Calculated properties

compound; symmetry; system; theory; maximum host-atom displacement [angstrom]
Ti₂CN; #166; neutral O interstitial defect, periodic cell with 28 atoms; PBE; 0.217
fcc Co; -; neutral C interstitial defect, periodic cell with 27 atoms; PBEsol; 0.094
Rb₂SnBr₃Cl₃; #42; neutral Cl self-interstitial, periodic cell with 36 atoms; r2SCAN; 0.494
GeSi₅; #10; neutral H interstitial defect, periodic cell with 24 atoms; PBE; 0.445